According to GGA-PBEsol, Li2ScTlS2Se2 (P1, no. 1) (-0.75% uniaxial strain parallel to [010]) has a lowest zone-center optical phonon frequency (negative if imaginary) of 56.29 1/cm.

At the r²SCAN level, BaLaZn2Si2 (P-3m1, no. 164) (+2% (0001) biaxial strain, out-of-plane dimension fixed) shows a lowest zone-center optical phonon frequency (negative if imaginary) of 69.64 1/cm.

At the GGA-PBEsol level, LiMgBO3 (P-1, no. 2) (at the lattice parameters of LiCdBO3) shows a lowest zone-center optical phonon frequency (negative if imaginary) of 91.77 1/cm, an ε∞ (isotropic average) of 2.687 and a polarization-averaged long-wavelength refractive index of 1.639.

According to MACE-MPA-0 (machine-learned potential), Ta2TiSi3C6 (P3m1, no. 156) ([0001]–[11-20] shear strain: +3.6%) has a lowest zone-center optical phonon frequency (negative if imaginary) of 48.04 1/cm.

According to CHGNet 0.3.0 (machine-learned potential), Hf2Se (P63/mmc, no. 194) has a lowest zone-center optical phonon frequency (negative if imaginary) of 28.82 1/cm.

At the r²SCAN level, MgP4 (P21/c, no. 14) (P = 10 GPa) shows a lowest zone-center optical phonon frequency (negative if imaginary) of 133.8 1/cm.

At the GGA-PBEsol level, La2InAl (Fm-3m) shows a lowest zone-center optical phonon frequency (negative if imaginary) of 114.8 1/cm.

At the r²SCAN level, Na4H2O2BrCl (Pm, no. 6) shows a lowest zone-center optical phonon frequency (negative if imaginary) of 64.95 1/cm, an ε∞ (isotropic average) of 2.450 and a polarization-averaged long-wavelength refractive index of 1.565.

At the r²SCAN level, Ti5In (P-62m) (+1% biaxial strain in the (0001) plane) shows a lowest zone-center optical phonon frequency (negative if imaginary) of 122.1 1/cm.

According to SevenNet-0 (machine-learned potential), VIrCo (P63/mmc) has a lowest zone-center optical phonon frequency (negative if imaginary) of 65.43 1/cm.

According to r²SCAN, HfNbZn2 (Fm-3m) has a lowest zone-center optical phonon frequency (negative if imaginary) of 147.3 1/cm.

According to r²SCAN, MgGa2S4 (P-42m) has a lowest zone-center optical phonon frequency (negative if imaginary) of 107.8 1/cm.